First-principles data

1. alpha-aluminum oxide, Fe(Al), charge state +1, 2 unpaired electrons: r2SCAN minimum iron–oxygen separation r_min 1.85 Å, k_stretch(Fe–O) for the nearest O 8.7 eV/Å², Fe–O distance to the 2nd nearest O atom 1.87 Å, k_stretch(Fe–O) for the 2nd closest O atom to Fe 6.8 eV/Å², d(Fe–O) for the 3rd nearest O atom 1.88 Å, Fe–O bond-stretching force constant k (3rd closest O atom) 8.9 eV/Å²